{"compound": "Si(100)-(2×1):Cl with one Cl per dimer atom", "system": "etch step (*Ge)2(*SiCl)SiCl + HCl(g) → (*Ge)(*SiCl)SiCl2 + *GeH (HCl breaking the Si-Ge back bond; Ge in place of two of the site's Si neighbours), 1.18 nm² cell", "method": "RPBE//r2SCAN+rVV10", "remark": "r2SCAN+rVV10 missed its lab check on barriers", "E(TS) − E(adsorbed reactants) [eV]": 2.23, "saddle-point energy relative to the separated-reactant asymptote [eV]": 2.30, "reverse activation barrier [eV]": 1.25, "effective activation energy Ea,eff (greatest rise from any state to any later state) [eV]": 2.30}
{"compound": "(101) surface of α-cristobalite SiO2 with 4.9 Q³ silanols per nm²", "system": "reaction O-H* + AlMe2(OiPr) → O-AlMe2* + iPrOH (first ligand exchange), 1.63 nm² cell", "method": "RPBE//r2SCAN+rVV10", "remark": "r2SCAN+rVV10 missed its lab check on barriers", "E(TS) − E(adsorbed reactants) [eV]": 0.26, "saddle-point energy relative to the reactant asymptote [eV]": -0.05, "reverse energy barrier from the product state before desorption [eV]": 0.89, "largest energy rise from any state to any later state along the reaction coordinate, including product desorption [eV]": 0.58}